Calculated properties

formula & symmetry & system & method & result \\
\hline
NbW$_2$ & I4/mmm, #139 & - & r²SCAN & basal-plane ρλ 9.118 10⁻¹⁶ Ω m²; ρλ figure of merit for c-axis transport 11.20 10⁻¹⁶ Ω m² \\
TiNbC$_2$ & P4/mmm, #123 & - & GGA-PBEsol & basal-plane ρλ 9.611 10⁻¹⁶ Ω m²; ρλ figure of merit for c-axis transport 9.316 10⁻¹⁶ Ω m² \\
cubic ZrN & - & -2.25% biaxial strain in the (001) plane & GGA-PBEsol & basal-plane ρλ 6.254 10⁻¹⁶ Ω m²; ρλ figure of merit for c-axis transport 6.660 10⁻¹⁶ Ω m²; E$_{strain}$ 26.50 meV/atom; mean in-plane normal stress in the tension-positive convention -17.01 GPa \\
L10 PtZn & - & - & LDA & basal-plane ρλ 12.49 10⁻¹⁶ Ω m²; ρλ figure of merit for c-axis transport 7.592 10⁻¹⁶ Ω m² \\
hexagonal close-packed Lu & - & - & r²SCAN & basal-plane ρλ 15.37 10⁻¹⁶ Ω m²; ρλ figure of merit for c-axis transport 6.072 10⁻¹⁶ Ω m² \\
Cu & Fm-3m & -2.25% biaxial strain in the (001) plane, other dimensions held & GGA-PBEsol & basal-plane ρλ 6.321 10⁻¹⁶ Ω m²; ρλ figure of merit for c-axis transport 6.254 10⁻¹⁶ Ω m²; mean in-plane normal stress in the tension-positive convention -9.378 GPa \\
β-Sn & I41/amd & +0.8% biaxial strain in the (001) plane & PBE+D3(BJ) & basal-plane ρλ 7.952 10⁻¹⁶ Ω m²; ρλ figure of merit for c-axis transport 9.171 10⁻¹⁶ Ω m²; mean in-plane normal stress in the tension-positive convention 0.583 GPa \\
AlB2-type VB2 & P6/mmm & at 10 GPa & GGA-PBEsol & basal-plane ρλ 7.366 10⁻¹⁶ Ω m²; ρλ figure of merit for c-axis transport 6.196 10⁻¹⁶ Ω m² \\
YGa$_2$ & P6/mmm, #191 & - & GGA-PBEsol & basal-plane ρλ 13.24 10⁻¹⁶ Ω m²; ρλ figure of merit for c-axis transport 16.73 10⁻¹⁶ Ω m² \\
Ta$_2$WN$_3$ & P-62m, #189 & - & r²SCAN & basal-plane ρλ 15.65 10⁻¹⁶ Ω m²; ρλ figure of merit for c-axis transport 8.951 10⁻¹⁶ Ω m²; Poisson's ratio (Voigt–Reuss–Hill average) 0.306; polycrystalline longitudinal sound velocity 6.064 km s⁻¹; polycrystalline transverse sound velocity 3.208 km s⁻¹; Debye characteristic temperature from elastic data 477.1 K \\
MoWN$_2$ & P-6m2, #187 & - & GGA-PBEsol & basal-plane ρλ 6.039 10⁻¹⁶ Ω m²; ρλ figure of merit for c-axis transport 4.697 10⁻¹⁶ Ω m² \\
ZrWN & P3m1, #156 & on the lattice of TiWN & r²SCAN & basal-plane ρλ 12.65 10⁻¹⁶ Ω m²; ρλ figure of merit for c-axis transport 9.210 10⁻¹⁶ Ω m² \\
beta-LiAl & - & +2% biaxial strain in the (001) plane & GGA-PBEsol & basal-plane ρλ 28.80 10⁻¹⁶ Ω m²; ρλ figure of merit for c-axis transport 55.38 10⁻¹⁶ Ω m²; E$_{strain}$ 2.039 meV/atom; mean in-plane normal stress in the tension-positive convention 1.149 GPa \\
W & - & -2% biaxial strain in the (111) plane & GGA-PBE & basal-plane ρλ 7.627 10⁻¹⁶ Ω m²; ρλ figure of merit for c-axis transport 7.541 10⁻¹⁶ Ω m² \\
L10 PdAu & - & - & LDA & basal-plane ρλ 7.995 10⁻¹⁶ Ω m²; ρλ figure of merit for c-axis transport 11.60 10⁻¹⁶ Ω m²; Poisson's ratio (Voigt–Reuss–Hill average) 0.404; polycrystalline longitudinal sound velocity 4.000 km s⁻¹; polycrystalline transverse sound velocity 1.603 km s⁻¹; Debye characteristic temperature from elastic data 217.9 K \\
Ag & Fm-3m & +1.5% biaxial strain in the (001) plane & WC & basal-plane ρλ 8.332 10⁻¹⁶ Ω m²; ρλ figure of merit for c-axis transport 8.446 10⁻¹⁶ Ω m² \\
WNbC2 & P-6m2 & on the lattice of TaNbC2 & r²SCAN & basal-plane ρλ 8.420 10⁻¹⁶ Ω m²; ρλ figure of merit for c-axis transport 41.42 10⁻¹⁶ Ω m² \\
fluorite-type NiSi$_2$ & - & -0.75% uniaxial strain along [001] & r²SCAN & basal-plane ρλ 13.58 10⁻¹⁶ Ω m²; ρλ figure of merit for c-axis transport 14.90 10⁻¹⁶ Ω m²; E$_{strain}$ 0.250 meV/atom; σ (uniaxial, tension positive) -0.779 GPa \\
Ti$_2$CN & R-3m, #166 & on the lattice of Hf2CN & GGA-PBEsol & basal-plane ρλ 9.320 10⁻¹⁶ Ω m²; ρλ figure of merit for c-axis transport 10.20 10⁻¹⁶ Ω m² \\
β-La & - & -1% biaxial strain in the (001) plane & GGA-PBE & basal-plane ρλ 7.818 10⁻¹⁶ Ω m²; ρλ figure of merit for c-axis transport 7.539 10⁻¹⁶ Ω m²; E$_{strain}$ 0.884 meV/atom; mean in-plane normal stress in the tension-positive convention -0.391 GPa \\
Os & P63/mmc & at 6 GPa & GGA-PBEsol & basal-plane ρλ 6.309 10⁻¹⁶ Ω m²; ρλ figure of merit for c-axis transport 4.276 10⁻¹⁶ Ω m² \\
SrSnGe & P-6m2, #187 & on the lattice of SrAlGe & GGA-PBEsol & basal-plane ρλ 9.627 10⁻¹⁶ Ω m²; ρλ figure of merit for c-axis transport 30.63 10⁻¹⁶ Ω m² \\
TaNbN & P4/nmm, #129 & - & r²SCAN & basal-plane ρλ 7.099 10⁻¹⁶ Ω m²; ρλ figure of merit for c-axis transport 34.99 10⁻¹⁶ Ω m²; Poisson's ratio (Voigt–Reuss–Hill average) 0.314; polycrystalline longitudinal sound velocity 5.888 km s⁻¹; polycrystalline transverse sound velocity 3.065 km s⁻¹; Debye characteristic temperature from elastic data 433.3 K \\
B2 RuAl & - & +2.4% biaxial strain in the (001) plane & GGA-PBEsol & basal-plane ρλ 5.861 10⁻¹⁶ Ω m²; ρλ figure of merit for c-axis transport 5.264 10⁻¹⁶ Ω m²; mean in-plane normal stress in the tension-positive convention 7.517 GPa \\
CdSi$_2$ & P-3m1, #164 & - & r²SCAN & basal-plane ρλ 15.90 10⁻¹⁶ Ω m²; ρλ figure of merit for c-axis transport 14.05 10⁻¹⁶ Ω m² \\
gamma-TiCu & - & - & GGA-PBEsol & basal-plane ρλ 9.461 10⁻¹⁶ Ω m²; ρλ figure of merit for c-axis transport 13.84 10⁻¹⁶ Ω m² \\
B2 MgAg & Pm-3m & +4.5% biaxial strain in the (001) plane, other dimensions held & r²SCAN & basal-plane ρλ 9.610 10⁻¹⁶ Ω m²; ρλ figure of merit for c-axis transport 9.639 10⁻¹⁶ Ω m²; E$_{strain}$ 30.42 meV/atom; mean in-plane normal stress in the tension-positive convention 5.546 GPa \\
hexagonal MoP & - & at 4 GPa & AM05 & basal-plane ρλ 12.31 10⁻¹⁶ Ω m²; ρλ figure of merit for c-axis transport 8.850 10⁻¹⁶ Ω m² \\
TiMoN$_2$ & P-6m2, #187 & - & r²SCAN & basal-plane ρλ 24.70 10⁻¹⁶ Ω m²; ρλ figure of merit for c-axis transport 63.45 10⁻¹⁶ Ω m²; Poisson's ratio (Voigt–Reuss–Hill average) 0.217; polycrystalline longitudinal sound velocity 9.288 km s⁻¹; polycrystalline transverse sound velocity 5.582 km s⁻¹; Debye characteristic temperature from elastic data 858.2 K \\
ε-HfH2 & I4/mmm & +1.6% biaxial strain in the (001) plane, other dimensions held & GGA-PBEsol & basal-plane ρλ 19.88 10⁻¹⁶ Ω m²; ρλ figure of merit for c-axis transport 18.70 10⁻¹⁶ Ω m²; E$_{strain}$ 4.834 meV/atom; mean in-plane normal stress in the tension-positive convention 5.500 GPa \\
Y2C & R-3m & +4.5% biaxial strain in the (0001) plane, other dimensions held & GGA-PBEsol & basal-plane ρλ 14.70 10⁻¹⁶ Ω m²; ρλ figure of merit for c-axis transport 44.41 10⁻¹⁶ Ω m²; E$_{strain}$ 52.25 meV/atom; mean in-plane normal stress in the tension-positive convention 7.564 GPa \\
Pd & Fm-3m & -1% biaxial strain in the (001) plane & r²SCAN & basal-plane ρλ 4.325 10⁻¹⁶ Ω m²; ρλ figure of merit for c-axis transport 4.297 10⁻¹⁶ Ω m²; E$_{strain}$ 1.169 meV/atom; mean in-plane normal stress in the tension-positive convention -1.249 GPa \\